Simulation summary

- CuAuSn (#139), +1.5% equibiaxial strain in (001): DFT (PBEsol) (remark: without LO-TO splitting) highest zone-center phonon 183 cm-1
- Ag3SO4F (#215), under an applied pressure of 8 GPa: PET-MAD-S 1.6 (machine-learned potential) (remark: without LO-TO splitting) highest zone-center phonon 1066 cm-1
- ZrS3 (P21/m), -3% uniaxial strain along [010]: HSE06+D3(BJ) (remark: without LO-TO splitting) highest zone-center phonon 554 cm-1 [experiment: unstrained ZrS3 (P21/m): highest zone-centre phonon = 530 cm⁻¹ (298 K, Ag mode, Raman)]
- C15 NbCr2 (#227), uniaxial strain ε = +1.6% along [001]: DFT (PBEsol) (remark: without LO-TO splitting) highest zone-center phonon 413 cm-1
- D019 MoCo3: r2SCAN meta-GGA (remark: without LO-TO splitting) highest zone-center phonon 294 cm-1
- Pb4SnS4Se (#166): r2SCAN meta-GGA (remark: without LO-TO splitting) highest zone-center phonon 231 cm-1
- HfZrMoIr (#99): MACE-MPA-0 (machine-learned potential) (remark: without LO-TO splitting) highest zone-center phonon 176 cm-1
- ZrNbGe2Sb2 (P4mm): PET-MAD-S 1.6 (machine-learned potential) (remark: without LO-TO splitting) highest zone-center phonon 225 cm-1
- AuCoP (F-43m): MACE-MPA-0 (machine-learned potential) (remark: without LO-TO splitting) highest zone-center phonon 236 cm-1
- B2PAs (Pmc21), +1.2% biaxial strain in the (001) plane: DFT (PBEsol) (remark: without LO-TO splitting) highest zone-center phonon 757 cm-1
- In2Al4P3As3 (#156): r2SCAN meta-GGA (remark: without LO-TO splitting) highest zone-center phonon 458 cm-1
- BaNi2P2 (#139), +2.4% equibiaxial strain in (001): CHGNet 0.3.0 (machine-learned potential) (remark: without LO-TO splitting) highest zone-center phonon 254 cm-1
- SrCa3S4 (#123): r2SCAN+D3(BJ) (remark: without LO-TO splitting) highest zone-center phonon 296 cm-1
- Ba2LiCu (P4/mmm): PET-MAD-S 1.6 (machine-learned potential) (remark: without LO-TO splitting) highest zone-center phonon 220 cm-1
- Rb2SrMgBi2 (#115), with the lattice vectors of Cs2SrMgBi2: DFT (PBEsol) (remark: without LO-TO splitting) highest zone-center phonon 171 cm-1
- K2NiF4-type Rb2MgF4 (#139), uniaxial strain ε = +3% along [100]: MACE-MPA-0 (machine-learned potential) (remark: without LO-TO splitting) highest zone-center phonon 415 cm-1